DFT results

amorphous InGaZnO4 of low density (5.53 g/cm³), O atom (bonded to 2 In and 1 Zn; 3.04 Å from the defect) at an O vacancy (charge +2; the missing O was bonded to 3 In and 1 Zn; nearest metals In at 2.2 Å, In at 2.4 Å, In at 2.8 Å, In at 3.3 Å and Zn at 3.5 Å)
functional: r2SCAN meta-GGA
remark: such values missed their lab check; a learned potential made the glass; includes a lasting rearrangement of the glass
quadrupole coupling C_Q of ¹⁷O: 4.59 MHz
field-gradient asymmetry η: 0.55

amorphous indium-gallium oxide (1:5 In:Ga), O atom (bonded to 3 Ga at 1.81 to 2.07 Å), pristine, quenched model 1
functional: r2SCAN meta-GGA
remark: such values missed their lab check; a learned potential made the glass
quadrupole coupling C_Q of ¹⁷O: 6.26 MHz
field-gradient asymmetry η: 0.10

amorphous 2:1:2 indium-gallium-zinc oxide, O atom (bonded to 3 In at 2.07 to 2.13 Å), pristine, quenched model 4
functional: LAK on r2SCAN geometries
remark: such values missed their lab check; a learned potential made the glass; the sign means little, as η is near 1
quadrupole coupling C_Q of ¹⁷O: -4.70 MHz

a-Ga2O3, O atom (bonded to 3 Ga; 2.49 Å from the defect) at interstitial H (charge -1; as H on metal; nearest metals Ga at 1.6 Å, Ga at 2.1 Å, Ga at 2.8 Å, Ga at 2.8 Å and Ga at 3.5 Å)
functional: LAK on r2SCAN geometries
remark: such values missed their lab check; a learned potential made the glass; usually not the lowest form at this charge
quadrupole coupling C_Q of ¹⁷O: 6.27 MHz

amorphous In-Ga-Zn oxide (In:Ga:Zn = 2:3:1), O atom (bonded to 1 In, 1 Ga and 1 Zn; to 2 In, 1 Ga and 1 Zn without the defect; 2.98 Å from the defect) at an O vacancy (charge 0; the missing O was bonded to 1 In, 1 Ga and 1 Zn; nearest metals Ga at 1.4 Å, Zn at 2.0 Å, In at 2.0 Å, In at 3.3 Å and Zn at 3.4 Å)
functional: LAK on r2SCAN geometries
remark: such values missed their lab check; a learned potential made the glass
quadrupole coupling C_Q of ¹⁷O: 4.56 MHz

amorphous indium-zinc oxide (1:5 In:Zn), O atom (bonded to 1 In and 3 Zn; 2.89 Å from the defect) at interstitial H (charge -1; as a hydroxyl; nearest metals Zn at 2.3 Å, Zn at 2.3 Å, Zn at 2.6 Å, Zn at 2.7 Å and Zn at 2.9 Å)
functional: LAK on r2SCAN geometries
remark: such values missed their lab check; a learned potential made the glass; it may ionize in a larger cell; metals trap two of the electrons, and in HSE06 such forms are almost never as stable as charge +1; the sign means little, as η is near 1
quadrupole coupling C_Q of ¹⁷O: 1.27 MHz

amorphous 3:1:2 indium-gallium-zinc oxide, O atom (bonded to 3 In and 1 Zn; 3.80 Å from the defect) at interstitial H (charge -1; as H on metal; nearest metals Zn at 1.8 Å, In at 1.9 Å, In at 2.8 Å, Zn at 3.1 Å and Ga at 3.3 Å)
functional: LAK on r2SCAN geometries
remark: such values missed their lab check; a learned potential made the glass; usually not the lowest form at this charge; the sign means little, as η is near 1
quadrupole coupling C_Q of ¹⁷O: 1.05 MHz

amorphous 2:1:1 indium-gallium-zinc oxide, O atom (neighbours Ga at 1.83 Å (which has 4 O), Zn at 1.92 Å (4 O), In at 2.17 Å (5 O), In at 2.63 Å (6 O); 2.9 Å from the defect) at an O vacancy (charge +2; the missing O was bonded to 2 In and 1 Ga; nearest metals In at 2.3 Å, Ga at 2.4 Å, In at 2.4 Å, In at 2.7 Å and Ga at 3.5 Å)
functional: LAK on r2SCAN geometries
remark: such values missed their lab check; a learned potential made the glass; includes a lasting rearrangement of the glass
quadrupole coupling C_Q of ¹⁷O: 4.06 MHz
field-gradient asymmetry η: 0.32

amorphous indium-zinc oxide (1:2 In:Zn), O atom (bonded to 1 In and 3 Zn; 3.37 Å from the defect) at an O vacancy (charge 0; the missing O was bonded to 4 In; nearest metals In at 1.7 Å, In at 1.8 Å, In at 2.5 Å, Zn at 2.9 Å and In at 2.9 Å)
functional: r2SCAN meta-GGA
remark: such values missed their lab check; a learned potential made the glass; includes a lasting rearrangement of the glass
quadrupole coupling C_Q of ¹⁷O: 3.84 MHz
field-gradient asymmetry η: 0.45

amorphous indium-gallium oxide (1:1 In:Ga), O atom (bonded to 2 In and 1 Ga; 3.57 Å from the defect) at interstitial H (charge -1; as a hydroxyl; nearest metals Ga at 2.5 Å, In at 2.6 Å, Ga at 2.8 Å, In at 3.2 Å and In at 3.3 Å)
functional: LAK on r2SCAN geometries
remark: such values missed their lab check; a learned potential made the glass; metals trap two of the electrons, and in HSE06 such forms are almost never as stable as charge +1
quadrupole coupling C_Q of ¹⁷O: 5.53 MHz

amorphous In-Ga-Zn oxide (In:Ga:Zn = 1:2:1), O atom (bonded to 1 Ga and 2 Zn; 3.72 Å from the defect) at interstitial H (charge +1; as a hydroxyl; nearest metals Zn at 2.5 Å, Zn at 2.5 Å, Zn at 2.5 Å, Ga at 3.2 Å and Ga at 3.2 Å)
functional: r2SCAN meta-GGA
remark: such values missed their lab check; a learned potential made the glass
quadrupole coupling C_Q of ¹⁷O: 3.11 MHz
field-gradient asymmetry η: 0.43

amorphous 2:2:1 indium-gallium-zinc oxide, O atom (bonded to 1 In and 2 Ga; 3.10 Å from the defect) at interstitial H (charge -1; as H on metal; nearest metals In at 1.9 Å, In at 2.0 Å, Zn at 2.5 Å, Ga at 2.7 Å and Zn at 3.1 Å)
functional: HSE06 on r2SCAN geometries
remark: such values missed their lab check; a learned potential made the glass; usually not the lowest form at this charge; includes a lasting rearrangement of the glass; the sign means little, as η is near 1
quadrupole coupling C_Q of ¹⁷O: -4.30 MHz

amorphous 4:1:1 indium-gallium-zinc oxide, O atom (bonded to 3 In and 1 Zn; 2.88 Å from the defect) at an O vacancy (charge 0; the missing O was bonded to 2 In and 1 Ga; nearest metals In at 1.6 Å, In at 1.8 Å, Ga at 2.8 Å, In at 3.2 Å and In at 3.9 Å)
functional: LAK on r2SCAN geometries
remark: such values missed their lab check; a learned potential made the glass; includes a lasting rearrangement of the glass
quadrupole coupling C_Q of ¹⁷O: 2.80 MHz

amorphous In-Ga oxide (In:Ga = 3:1), O atom (bonded to 3 In and 1 Ga; 3.85 Å from the defect) at interstitial H (charge -1; as H on metal; nearest metals Ga at 1.5 Å, Ga at 3.0 Å, In at 3.0 Å, Ga at 3.1 Å and Ga at 3.2 Å)
functional: HSE06 on r2SCAN geometries
remark: such values missed their lab check; a learned potential made the glass; usually not the lowest form at this charge
quadrupole coupling C_Q of ¹⁷O: -2.04 MHz

amorphous gallium-zinc oxide (5:1 Ga:Zn), O atom (bonded to 3 Ga; 3.98 Å from the defect) at interstitial H (charge +1; as a hydroxyl; nearest metals Ga at 2.3 Å, Ga at 2.4 Å, Zn at 2.4 Å, Ga at 2.7 Å and Ga at 2.8 Å)
functional: HSE06 on r2SCAN geometries
remark: such values missed their lab check; a learned potential made the glass
quadrupole coupling C_Q of ¹⁷O: 5.84 MHz

amorphous 1:1:2 indium-gallium-zinc oxide, O atom (bonded to 1 In and 3 Zn; 2.98 Å from the defect) at an O vacancy (charge 0; the missing O was bonded to 2 Ga and 1 Zn; nearest metals Ga at 1.4 Å, Ga at 1.4 Å, Zn at 2.1 Å, In at 3.1 Å and Zn at 3.2 Å)
functional: LAK on r2SCAN geometries
remark: such values missed their lab check; a learned potential made the glass
quadrupole coupling C_Q of ¹⁷O: 2.47 MHz

amorphous 1:3:6 indium-gallium-zinc oxide, O atom (bonded to 4 Zn; 3.52 Å from the defect) at interstitial H (charge -1; as a hydroxyl; nearest metals Zn at 2.4 Å, Zn at 2.5 Å, Zn at 2.6 Å, Ga at 2.6 Å and Zn at 3.0 Å)
functional: r2SCAN meta-GGA
remark: such values missed their lab check; a learned potential made the glass; metals trap two of the electrons, and in HSE06 such forms are almost never as stable as charge +1; includes a lasting rearrangement of the glass
quadrupole coupling C_Q of ¹⁷O: -2.20 MHz
field-gradient asymmetry η: 0.52

amorphous indium-gallium oxide (1:2 In:Ga), O atom (bonded to 3 Ga; 3.22 Å from the defect) at an O vacancy holding two H (charge +2; as one H on metal and a hydroxyl; the missing O was bonded to 4 Ga; nearest metals Ga at 1.8 Å, Ga at 2.0 Å, Ga at 2.2 Å, Ga at 2.2 Å and Ga at 3.3 Å)
functional: HSE06 on r2SCAN geometries
remark: such values missed their lab check; a learned potential made the glass
quadrupole coupling C_Q of ¹⁷O: 5.04 MHz

amorphous gallium-zinc oxide (1:1 Ga:Zn), O atom (bonded to 2 Ga and 2 Zn; 3.01 Å from the defect) at an O vacancy holding one H (charge +1; as H on metal; the missing O was bonded to 2 Ga and 2 Zn; nearest metals Zn at 1.8 Å, Zn at 2.0 Å, Ga at 2.5 Å, Zn at 3.0 Å and Ga at 3.0 Å)
functional: HSE06 on r2SCAN geometries
remark: such values missed their lab check; a learned potential made the glass
quadrupole coupling C_Q of ¹⁷O: 2.93 MHz

amorphous 1:1:4 indium-gallium-zinc oxide, O atom (bonded to 1 In and 3 Zn; 3.79 Å from the defect) at interstitial H (charge -1; as a hydroxyl; nearest metals Zn at 2.2 Å, Zn at 2.7 Å, In at 2.7 Å, Zn at 2.7 Å and Zn at 2.8 Å)
functional: HSE06 on r2SCAN geometries
remark: such values missed their lab check; a learned potential made the glass; it may ionize in a larger cell; metals trap two of the electrons, and in HSE06 such forms are almost never as stable as charge +1; the sign means little, as η is near 1
quadrupole coupling C_Q of ¹⁷O: 1.83 MHz

amorphous In-Zn oxide (In:Zn = 1:1), O atom (bonded to 1 In and 3 Zn; 3.46 Å from the defect) at an O vacancy (charge +2; the missing O was bonded to 3 In and 1 Zn; nearest metals Zn at 2.1 Å, In at 2.4 Å, In at 2.6 Å, In at 2.7 Å and Zn at 2.8 Å)
functional: r2SCAN meta-GGA
remark: such values missed their lab check; a learned potential made the glass
quadrupole coupling C_Q of ¹⁷O: -1.59 MHz
field-gradient asymmetry η: 0.38

amorphous 1:4:1 indium-gallium-zinc oxide, O atom (bonded to 1 In, 1 Ga and 1 Zn; 3.32 Å from the defect) at interstitial H (charge +1; as a hydroxyl; nearest metals Ga at 2.4 Å, Ga at 2.6 Å, In at 2.6 Å, Ga at 2.8 Å and Ga at 2.9 Å)
functional: HSE06 on r2SCAN geometries
remark: such values missed their lab check; a learned potential made the glass; includes a lasting rearrangement of the glass
quadrupole coupling C_Q of ¹⁷O: 5.44 MHz

amorphous 4:2:3 indium-gallium-zinc oxide, O atom (bonded to 2 In, 1 Ga and 1 Zn; 3.91 Å from the defect) at an O vacancy (charge 0; the missing O was bonded to 2 In and 1 Ga; nearest metals Ga at 1.6 Å, In at 1.8 Å, In at 1.9 Å, In at 3.1 Å and Ga at 3.3 Å)
functional: HSE06 on r2SCAN geometries
remark: such values missed their lab check; a learned potential made the glass
quadrupole coupling C_Q of ¹⁷O: 2.46 MHz

amorphous In-Ga oxide (In:Ga = 2:1), O atom (bonded to 3 In at 2.05 to 2.14 Å), defect-free, quenched sample 2
functional: r2SCAN meta-GGA
remark: such values missed their lab check; a learned potential made the glass
quadrupole coupling C_Q of ¹⁷O: 2.32 MHz
field-gradient asymmetry η: 0.70